DFT results

formula; symmetry; system; method; remark; surface energy [J/m2]
MgIr4(110) surface; I4/m; film thickness 17.2 Å; LDA; doubtful: it includes the strain energy of another functional's geometry; 3.99